triclinic CdAgLiSiSe$_{3}$Te [P1, No. 1] was studied in PBEsol (remark: without LO-TO splitting), where its highest zone-center phonon equals 410 cm⁻¹.
Within PBEsol, orthorhombic Cu$_{2}$MgGeTe$_{2}$Se$_{2}$ [Fmm2, No. 42] is found to have a bulk modulus of 56 GPa.
alpha′-Ga$_{2}$S$_{3}$ [Cc, No. 9] (at p = 4 GPa) was studied in r2SCAN, where its static dielectric constant equals 9.5. In experiments on Ga2S3 (γ, F-43m) at ambient pressure, the static permittivity is 7.5 (298 K, infrared reflectivity).
orthorhombic Al$_{2}$GaN$_{3}$ [Imm2, No. 44] was studied in LDA, where its volume equals 10.6 Å³ per atom.
orthorhombic RhCoLa [Imma, No. 74] was studied in HISS (remark: not the ground state), where its calculated band gap equals 0.00 eV.
FeNi3Al4 [P4/mmm] (-1.2% biaxial strain in the (100) plane) was studied in HSE06, where its volume equals 11.5 Å³ per atom.
orthorhombic AuLaBaS$_{2}$Se [Cmcm, No. 63] was studied in TM (remark: doubtful: it includes the strain energy of another functional's geometry), where its formation energy equals -1.68 eV per atom.
Within PBEsol, orthorhombic Ru$_{3}$WN$_{4}$ [Pmm2, No. 25] is found to have a lowest optical phonon at the zone centre (negative if imaginary) of -113.0 cm⁻¹.
Within SevenNet-0+D3(BJ) (machine-learned potential), AgAuBr2Cl2 [P-1] is found to have a volume of 25.8 Å³ per atom.
orthorhombic ordered Mg$_{0.25}$Cd$_{0.5}$Hg$_{0.25}$Se [Pmm2, No. 25] was studied in PBEsol, where its calculated smallest direct gap equals 0.457 eV.
Within r2SCAN, monoclinic TiIn$_{2}$F$_{6}$ [C2/m, No. 12] (+4.5% [001]/[010] shear strain) (remark: doubtful: it relaxed to a cell whose proportions differ from the given one's by over 8%; without LO-TO splitting) is found to have a highest zone-center phonon of 595 cm⁻¹.
Within r2SCAN, orthorhombic CdY$_{2}$La [Pmm2, No. 25] is found to have a density of states within about 0.2 eV of the Fermi level of 1.250 states/eV per atom, a mean Fermi velocity of 2.244 10⁵ m/s, a shear modulus (Hill average) of 19.05 GPa, a Young's modulus (Hill average) of 49.29 GPa, a Drude plasma energy (mean over directions) of 2.710 eV and a resistivity times mean free path, ρλ (mean over directions) of 18.50 10⁻¹⁶ Ω m².
MgHgZnSe3 [P3m1] (-2% biaxial strain in the (11-20) plane) was studied in r2SCAN+D4, where its energy relative to the unstrained cell equals 5.467 meV/atom and its mean in-plane stress, positive in tension equals -1.677 GPa.
Within r2SCAN-L, trigonal Nb$_{2}$TiSi$_{2}$C$_{5}$ [P3m1, No. 156] is found to have a volume of 12.4 Å³ per atom.
Within r2SCAN+SOC, orthorhombic Au$_{2}$VNb$_{2}$ [Fmmm, No. 69] is found to have a calculated band gap of 0.00 eV.
EuCo2Ge2 [I4/mmm] was studied in MACE-MPA-0 (machine-learned potential), where its volume equals 17.0 Å³ per atom.
trigonal PdNiMnSe$_{6}$ [P312, No. 149] was studied in SCAN+rVV10 (remark: not the ground state), where its volume equals 19.8 Å³ per atom.
Within GFN1-xTB (tight binding), monoclinic ordered Sn$_{0.625}$Si$_{0.375}$ [Cm, No. 8] is found to have a volume of 28.9 Å³ per atom.
tetragonal RuSrBa$_{2}$O$_{6}$ [I4/m, No. 87] ((001) plane strained biaxially by -1.5%, remaining dimensions unchanged) was studied in HSE06 (remark: not the ground state), where its largest spin moment on one atom equals 1.163 μB, its energy relative to the unstrained cell equals 5.667 meV/atom and its mean in-plane stress, positive in tension equals -4.070 GPa.
Within LDA, cubic Cu$_{7}$Si [Fm$\bar{3}$m, No. 225] is found to have a calculated band gap of 0.00 eV.
Within r2SCAN, Ag2InSn3 [Fmm2] (remark: doubtful: the k-mesh, or the interpolation on it, may be too coarse) is found to have a highest zone-centre vibration of the computed cell of 150.2 cm⁻¹.
Within HSE03, tetragonal CoRuY$_{4}$ [I422, No. 97] (remark: without LO-TO splitting) is found to have a highest zone-center phonon of 185 cm⁻¹.
hexagonal CoRh$_{2}$Mo$_{3}$ [P$\bar{6}$m2, No. 187] (at p = 2 GPa) was studied in r2SCAN, where its change in volume equals -0.779 %.
Within r2SCAN, orthorhombic Sc$_{2}$SrO$_{4}$ [Ama2, No. 40] is found to have a formation energy of -3.42 eV per atom.